crystal & symmetry & method & remark & energy of mixing ΔE$_{mix}$ (reference states: KAgCdSe$_2$ and KAgCdS$_2$, both in space group P2/c) [meV per atom] \\
\hline
KAgCdSeS & P-1 & GGA-PBEsol & doubtful: the cell and its end members may not have kept one structure & -0.112 \\